Q: What does PET-OMat-S (machine-learned potential) give for Ag$_2$BiAsO$_6$ (C2) (uniaxial strain ∥ [100]: +1.2%)?
A: The minimum optical phonon frequency ω$_{min}$ at the Γ point (imaginary modes negative) is 55.11 cm^-1.

Q: What does PET-OMAD-S+D3(BJ) (machine-learned potential) give for ordered In$_{0.75}$Ga$_{0.25}$Se (R3m)?
A: The minimum optical phonon frequency ω$_{min}$ at the Γ point (imaginary modes negative) is 22.87 cm^-1.

Q: What does hybrid DFT (HSE06) give for Ba$_2$Cu (P$\bar{3}$m1)?
A: The minimum optical phonon frequency ω$_{min}$ at the Γ point (imaginary modes negative) is 51.43 cm^-1.

Task: estimate the HSE12 result for CuGeP$_2$ (I$\bar{4}$2d).
Answer: minimum optical phonon frequency ω$_{min}$ at the Γ point (imaginary modes negative) 99.06 cm^-1

Task: estimate the DFT-PBEsol result for CdAlBiS (R3m).
Answer: minimum optical phonon frequency ω$_{min}$ at the Γ point (imaginary modes negative) 38.00 cm^-1

Q: What does PET-OMat-S+D3(BJ) (machine-learned potential) give for Ba$_2$SrAs$_2$ (P$\bar{3}$m1)?
A: The minimum optical phonon frequency ω$_{min}$ at the Γ point (imaginary modes negative) is 66.53 cm^-1.

Q: What does PET-OMat-S (machine-learned potential) give for FeAlGe (P4/nmm) (+4.5% [110]/[001] shear strain)?
A: The minimum optical phonon frequency ω$_{min}$ at the Γ point (imaginary modes negative) is 150.1 cm^-1.

Task: estimate the MEAM (force field) result for MoPt2-type VPt$_2$ (Immm) (biaxial ε$_∥$ = +2%, (001) plane).
Answer: minimum optical phonon frequency ω$_{min}$ at the Γ point (imaginary modes negative) 123.5 cm^-1

Q: What does MACE-MPA-0 (machine-learned potential) give for Rh2CuAl5 (Pm)?
A: The minimum optical phonon frequency ω$_{min}$ at the Γ point (imaginary modes negative) is 80.18 cm^-1.

Q: What does DFT (r2SCAN) give for Cs$_2$PdTe$_2$ (Immm)?
A: The minimum optical phonon frequency ω$_{min}$ at the Γ point (imaginary modes negative) is 36.51 cm^-1, the orientationally averaged electronic relative permittivity ε$_r$,∞ is 6.480 and the orientationally averaged refractive index in the long-wavelength limit is 2.546.

Q: What does PET-OMat-S (machine-learned potential) give for Hf$_6$NiPt (Pm$\bar{3}$)?
A: The minimum optical phonon frequency ω$_{min}$ at the Γ point (imaginary modes negative) is 55.26 cm^-1.

Task: estimate the DFT-PBEsol result for Co$_2$RhAl$_3$ (Cmmm).
Answer: minimum optical phonon frequency ω$_{min}$ at the Γ point (imaginary modes negative) 148.3 cm^-1